Computed values

With DFT-PBE, we obtain for RbZrFeAs2 (space group I-4m2) (AFM, alternating (110) planes) a max. atomic spin moment m_s of 2.718 μ_B.
Calculations on Mn4O3S3 (space group R32) (+3% biaxial strain parallel to (0001)) with PBE+D2 yield a max. atomic spin moment m_s of 3.728 μ_B.
With DFT (LDA), we obtain for CoBr2 (space group P-3m1) (spins alternating (0001) planes) a max. atomic spin moment m_s of 2.207 μ_B and a relative energy (reference: run with ferromagnetic initial moments) of -39.60 meV per Co atom. Experimentally, CoBr2 (P-3m1) has an ordered moment of 2.86 μB (for Co, 4.2 K).
Calculations on Cs2Mn3PbF12 (space group R-3m) with PBE+U yield a max. atomic spin moment m_s of 4.190 μ_B.